DFT results

Sr₂Au₄AgGa₃ (space group #21), Sn_Ga (4-fold site), 1 of 9 replaced
functional: HSE06
remark: doubtful: it includes the strain energy of another functional's geometry
substitution energy: -0.25 eV

Hf₅Ti₂C₇ (space group #12), N_C (site 2 of 4), 1 of 21 replaced
functional: PBEsol
substitution energy: -2.36 eV

niobium monosulfide (space group #164), Co_Nb, 1 of 18 replaced
functional: r2SCAN
substitution energy: 1.38 eV

Ca2RuZn3 (space group R-3m), Na substituting for Ca, 1 in 8
functional: HSE06
substitution energy: 0.52 eV

chalcopyrite ZnSiAs2 (space group I-42d), Mg substituting for Zn, 1 in 10
functional: r2SCAN
substitution energy: -0.44 eV

Mg₂Pd₅P₂ (space group #123), Ag_Pd (14-fold site), 1 of 20 replaced
functional: r2SCAN+SOC
remark: doubtful: it includes the strain energy of another functional's geometry
substitution energy: 0.69 eV

Tl3SCl (space group C2/m), Ca substituting for Tl (next to 3 S), 1 in 18
functional: LDA
remark: doubtful: it includes the strain energy of another functional's geometry
substitution energy: -2.27 eV

Rh₄Cu₅ (space group #139), Ni_Cu (next to 4 Cu and 8 Rh), 1 of 15 replaced
functional: PBEsol
substitution energy: -0.02 eV